LAK on r2SCAN geometries gives a Ga atom (with a share of the trapped electrons; neighbours O at 1.94, 2.01 and 2.07 Å; nearest metal Zn at 2.46 Å; 1.85 Å from the defect) at an O vacancy holding one H (charge -1; as H on metal; the missing O was bonded to 1 In, 1 Ga and 1 Zn; nearest metals Zn at 1.7 Å, Ga at 1.9 Å, In at 2.6 Å, Ga at 3.0 Å and Ga at 3.4 Å) in amorphous oxide with a metal composition of In:Ga:Zn = 1:2:1 (remark: such values missed their lab check; a learned potential made the glass; it may ionize in a larger cell; metals trap two of the electrons, and in HSE06 such forms are almost never as stable as charge +1) a ⁷¹Ga NMR quadrupolar coupling parameter C_Q of -30.6 MHz and an electric-field-gradient (EFG) asymmetry η of 0.39.